PBEsol predicts that PdAu<sub>5</sub>In<sub>2</sub> [Pbam] has a DOS within ~0.4 eV of E<sub>F</sub> of 0.374 states/eV per atom.
LDA predicts that Sn substituting for Ga (5-fold site) in KGa3 [F222] (1 in 18) (remark: doubtful: it includes the strain energy of another functional's geometry) has a substitution energy E<sub>sub</sub> of 0.54 eV.
r2SCAN predicts that the (110) surface of Pd2Al [I4/mmm] (14.5 Å film) has a specific surface energy of 1.52 J/m².
SOGGA11-X predicts that Cd2Nb2O7 [C2/m] has a calculated energy gap of 6.79 eV.